compound; space group; method; computed band gap [eV]
SrAcAlTiO6; P4/nmm, tetragonal; TASK; 3.75
Sr15CaCu32O32; C2; B3LYP; 3.72